Computed values

H at an interstitial site in amorphous In-Ga-Zn oxide (In:Ga:Zn = 10:1:1 at. ratio), charge +1, as a hydroxyl whose O is bonded to In at 2.12 Å, In at 2.27 Å, In at 2.31 Å, with the next O 1.64 Å from H
functional: DFT (r2SCAN)
remark: a learned potential made the glass; this method's wavenumbers just missed their lab check
ν_O-H (harmonic): 2980 cm-1
bond length d(O-H): 1.002 Å
QTAIM charge of H: 0.63 e

clean ruthenium (0001) surface, RuO4 adsorbed on a full inhibitor layer of iodoethane (bound by EtI → C2H4* + I* + ½ H2; 2.5 per nm²), 1.57 nm² cell
functional: transition-state theory on optB88-vdW//r²SCAN+rVV10
remark: not checked against measurements; its electronic state is in doubt; the inhibitors move aside, over an unknown barrier; with estimated vibrations
Arrhenius activation energy of molecular desorption at 250 °C: 3.15 eV
log10 k<sub>des</sub> (k<sub>des</sub> in s⁻¹) for desorption of the intact molecule at 150 °C: -19.9
log10 k<sub>des</sub> (k<sub>des</sub> in s⁻¹) for desorption of the intact molecule at 250 °C: -12.7
log10 k<sub>des</sub> (k<sub>des</sub> in s⁻¹) for desorption of the intact molecule at 350 °C: -7.8

H–Os pair (neutral atoms, isolated), lowest electronic state found, head-on collision, by centre-of-mass energy
functional: scalar-relativistic ωB97M-V
remark: not checked against measurements
distance of closest approach at 300 eV: 0.3721 Å
distance of closest approach at 1000 eV: 0.2238 Å
distance of closest approach at 3000 eV: 0.1301 Å

(2×1)-reconstructed Si(100) surface with each dimer atom capped by one F, surface Si atom (bonded to F and 2 Si, and to C of the adsorbate; 1.4 Å below the adsorbate-free surface's top heavy atom) beside reacted CoCp(CO)2 (inserted into a surface Si-Si bond), coverage 0.85 per nm²
functional: r²SCAN+rVV10
remark: other products may be lower
d_Si-F: 1.61 Å
min. Si-Si bond distance: 2.35 Å
longest Si–Si bond length: 2.36 Å
silicon–carbon bond distance to the adsorbate: 1.87 Å

amorphous InGaZnO4, O atom (bonded to 1 In and 3 Zn; 2.95 Å from the defect) at an O vacancy holding one H (charge +1; as H on metal; the missing O was bonded to 2 Ga and 1 Zn; nearest metals Ga at 1.8 Å, Zn at 2.0 Å, Ga at 2.8 Å, Zn at 3.2 Å and In at 3.3 Å)
functional: DFT (r2SCAN)
remark: such values missed their lab check; a learned potential made the glass; the sign means little, as η is near 1
oxygen-17 quadrupolar coupling C_Q: 2.09 MHz
quadrupolar asymmetry: 0.99

the gas-phase reaction B(NEtMe)3 → B(NHMe)(NEtMe)2 + C2H4
functional: transition-state theory on ωB97M-V//PBE0-D3(BJ)
remark: not checked against measurements
log10 k<sub>uni</sub> (s⁻¹) in the high-pressure limit at 200 °C: -18.7
log10 k<sub>uni</sub> (s⁻¹) in the high-pressure limit at 300 °C: -13.1
log10 k<sub>uni</sub> (s⁻¹) in the high-pressure limit at 400 °C: -9.1

second intermediate in the aqueous cleavage of the Ge-O bond of GeF3-OSiH3 (a cluster model of SiGe's oxide) by water, 3 further explicit waters, in pure water, associative path; at this point: adduct
functional: B3LYP-D4/C-PCM
Ge–O(leaving group) distance: 1.810 Å

free-standing (101) slab of polar orthorhombic (Pca21) Hf<sub>0.5</sub>Zr<sub>0.5</sub>O<sub>2</sub> with 16 cation layers, polar axis c, Hf and Zr in alternate planes, bare
functional: r²SCAN on r²SCAN+rVV10 geometries
remark: not checked against measurements
bulk energy difference ΔE, parent phase minus monoclinic (P21/c) phase: 54.6 meV per cation